Calculated properties

alpha-quartz silicon dioxide, carbon–gallium complex (C_O–Ga_Si), charge -1, C1 symmetry, local vibrational mode: the only one, mainly a stretch of Si-C, in a phonon gap by r2SCAN meta-GGA (remark: its lab check passed, but had no case like this) => harmonic isotopic shift Δν relative to ¹²C on ¹³C labeling of the defect's C atom -27.2 1/cm
4H-carborundum (P63mc), substitutional boron impurity at the silicon site (B_Si), 4H polytype, charge -1, C3v symmetry, local vibrational mode: the 2nd highest of 3, 2-fold degenerate, in a phonon gap by r2SCAN meta-GGA (remark: its lab check passed, but had no case like this) => ¹¹B→¹⁰B isotope shift of the harmonic frequency for the defect's B atom 5.9 1/cm